DFT results

Calculations on HfZrGeO6 in P3m1, no. 156 with MACE-MPA-0 (machine-learned potential) yield an E_form of -2.76 eV per atom.

Calculations on HfCuZn in P-62m, no. 189 with r2SCAN yield an E_form of -0.25 eV per atom.

With LAK, we obtain for AgCu2Al in P4/mmm, no. 123 (remark: doubtful: it includes the strain energy of another functional's geometry) an E_form of 0.02 eV per atom.

With HSE06+D3(BJ), we obtain for Zr2GePTe2 in P-4m2 (remark: doubtful: it includes the strain energy of another functional's geometry) an E_form of -1.07 eV per atom.

With rev-vdW-DF2, we obtain for Pd3In2Sn3 in R-3m, no. 166 (remark: doubtful: it includes the strain energy of another functional's geometry) an E_form of -0.05 eV per atom.

Calculations on K2SrCd2Te4 in C2/m, no. 12 with r2SCAN yield an E_form of -1.15 eV per atom.

Calculations on Ta2W4Mo in R-3m, no. 166 with SCAN+rVV10 (remark: doubtful: it includes the strain energy of another functional's geometry) yield an E_form of -0.12 eV per atom.

With PBEsol, we obtain for Co7Sn in Fm-3m, no. 225 an E_form of 0.12 eV per atom.

Experimentally, Ta4Al (phase not stated) has a formation enthalpy of -43.5 kJ/mol (298 K, Knudsen effusion mass spectrometry). With vdW-DF2, we obtain for Ta4Al in Fmmm, no. 69 (remark: doubtful: it includes the strain energy of another functional's geometry) an E_form of -0.03 eV per atom.

With r2SCAN, we obtain for Ni4GeS4Se in R3m an E_form of -0.23 eV per atom.

Calculations on ordered Nb0.75Ta0.25Mo in P4/mmm, no. 123 with HSE06 yield an E_form of -0.15 eV per atom.

Calculations on MnFePtNi9 in P4mm with SevenNet-l3i5 (machine-learned potential) yield an E_form of -0.08 eV per atom.